At the r2SCAN+rVV10 level, a Pbam Bi2Al4O9(100)/P42/mnm SnO2(100) junction, lattice match 2 shows a work of separation of 0.290 J/m², a shortest distance across of 2.72 Å and an interface dipole of -1.25 eV.

According to r2SCAN+rVV10, a P42/mbc PdSe(001)/F-43m GaAs(110) junction has a work of separation of 0.783 J/m², a shortest distance across of 2.39 Å and an interface dipole of 0.600 eV.

At the r2SCAN+rVV10 level, a Pn-3m Cu2O(111)/Fd-3m MgAl2O4(111) junction, lattice match 2 shows a work of separation of 2.34 J/m², a shortest distance across of 1.75 Å and an interface dipole of 2.82 eV.

According to r2SCAN+rVV10, Pnma SrNbO3(101) on Im-3m W(110) has a work of separation of 3.07 J/m², a shortest distance across of 2.13 Å and a contact potential of -2.82 eV.

According to r2SCAN+rVV10, Fm-3m Na2Te(110) on Pm-3m BaSnO3(110) has a work of separation of 1.07 J/m², a shortest distance across of 2.16 Å and an interface dipole of -0.466 eV.

According to r2SCAN+rVV10, Pnma Sb2S3(101) on F-43m SiGe(110), fit 2 has a work of separation of 1.09 J/m², a shortest distance across of 2.14 Å and an interface dipole of 0.286 eV.

At the r2SCAN+rVV10 level, an I4/mmm In(110)/Fd-3m ZrMo2(100) junction shows a work of separation of 3.36 J/m², a shortest distance across of 2.83 Å and a contact potential of 0.155 eV.

At the r2SCAN+rVV10 level, an I4/mcm Zr2Ni(110)/R-3 CaPtF6(01-12) junction (remark: this method failed a lab check: work of separation) shows a work of separation of 6.21 J/m².

According to r2SCAN+rVV10, F-43m CdS(110) on Fm-3m PbS(110), fit 2 has a work of separation of 0.883 J/m², a shortest distance across of 2.57 Å and an interface dipole of 0.691 eV.

At the r2SCAN+rVV10 level, a C2/c Lu2SiO5(20-1)/P63/mmc WSe2(0001) junction shows a work of separation of 0.383 J/m², a shortest distance across of 2.74 Å and an interface dipole of 0.141 eV.

According to r2SCAN+rVV10, an I4/mmm In(110)/P4/nmm Ta2Se(001) junction has a work of separation of 0.586 J/m², a shortest distance across of 3.50 Å and a contact potential of 0.324 eV.

At the r2SCAN+rVV10 level, an I-42d AgAlSe2(110)/F-43m AlAs(110) junction shows a work of separation of 0.691 J/m², a shortest distance across of 2.39 Å and an interface dipole of 0.0997 eV.